First-principles data

| Formula | System | Theory | Remark | Result |
|---|---|---|---|---|
| initially clean Si(100)-p(2×2) with buckled dimers after adsorption of 10.2 N atoms per nm² | 1.18 nm² cell | r2SCAN+rVV10 | a rebuilt layer, which a real surface needn't reach | mean Bader charge (added N bonded to 3 Si, with at least one of those over 0.6 Å above it) -2.35 e; mean N-Si bond length (added N bonded to 3 Si, with at least one of those over 0.6 Å above it) 1.768 Å |
| Cl/GaN(10-10) with 8.1 Cl atoms nm⁻² adsorbed on the originally clean surface | 0.99 nm² cell | r2SCAN+rVV10 | a rebuilt layer, which a real surface needn't reach | mean Bader charge (added Cl bonded to 1 Ga) -0.58 e; mean Cl-Ga bond length (added Cl bonded to 1 Ga) 2.141 Å |
| S/Ru(10-10) with 8.7 S atoms nm⁻² adsorbed on the originally clean surface | 0.92 nm² cell | r2SCAN+rVV10 | r2SCAN+rVV10's magnetism here may be an artefact | mean Bader charge (added S bonded to 3 Ru) -0.41 e; mean S-Ru bond length (added S bonded to 3 Ru) 2.312 Å |
| diamond(100)-(2×1), with one H on each dimer atom, after replacing 1.0 H per nm² by F | 1.01 nm² cell | r2SCAN+rVV10 | - | mean Bader charge (added F bonded to 1 C) -0.69 e; mean F-C bond length (added F bonded to 1 C) 1.401 Å |
| Cl/In0.5Ga0.5As(110) with 11.0 Cl atoms nm⁻² adsorbed on the originally clean surface | 1.46 nm² cell | r2SCAN+rVV10 | a rebuilt layer, which a real surface needn't reach; the alloy is an ordered stand-in | mean Bader charge (added Cl bonded to 2 In, with at least one of those over 0.6 Å above it) -0.60 e; mean Cl-In bond length (added Cl bonded to 2 In, with at least one of those over 0.6 Å above it) 2.554 Å |
| N/W(110) with 7.1 N atoms nm⁻² adsorbed on the originally clean surface | 0.85 nm² cell | r2SCAN+rVV10 | - | mean Bader charge (added N bonded to 3 W) -1.34 e; mean N-W bond length (added N bonded to 3 W) 1.981 Å |
| initially bare InP(110), after adsorbing 1.4 Br per nm² | 1.47 nm² cell | r2SCAN+rVV10 | - | mean Bader charge (added Br bonded to 1 P) -0.37 e; mean Br-P bond length (added Br bonded to 1 P) 2.249 Å |
| SrTiO3(001) (tetragonal, TiO2-terminated), bare before adsorption of 7.4 HCl per nm² | 1.21 nm² cell | r2SCAN+rVV10 | a rebuilt layer, which a real surface needn't reach | mean Bader charge (added H bonded to 1 O) 0.60 e; mean H-O bond length (added H bonded to 1 O) 0.972 Å |